Calculated properties

ZrRuPdGa [I-4m2] | PBEsol | bulk modulus 190 GPa
GaGe3C3N [Pm] | HSE06 | bulk modulus 195 GPa